DFT results

DD-PBE0+SOC predicts that CaWO4 in P2/c has a theoretical bandgap energy of 5.8 eV.